Formula & Symmetry & Case & Method & Remark & Result \\
\hline
Ga$_2$S$_3$ & I4$_1$md, #109 & $\mathrm{Ge_{Ga}}$ center, 1 of 16 replaced & PBEsol & - & total spin moment m$_s$ of the cell 1 Bohr magnetons; maximum atom-resolved spin moment 0.176 Bohr magnetons \\
AlN$_3$ScY & P3m1, #156 & neutral $\mathrm{V_{N}}$ center (site 2 of 6), supercell size: 48 atoms & r2SCAN & doubtful & total spin moment m$_s$ of the cell 0.125 Bohr magnetons; maximum atom-resolved spin moment 0.007 Bohr magnetons \\
AlLuSi (100) & Cmcm, #63 & 7.9 Å thick film & r2SCAN+SOC & - & work function 3.8 eV \\
As$_2$Cr & Cmc2$_1$, #36 & - & PBEsol & - & modulus of rigidity (Hill average) 96.02 GPa; Young's modulus E in the Hill approximation 236.7 GPa; ν$_H$ 0.232; polycrystalline longitudinal sound velocity 6.064 km/s; polycrystalline transverse sound velocity 3.580 km/s; elastic Debye temperature θ$_D$ 479.8 K \\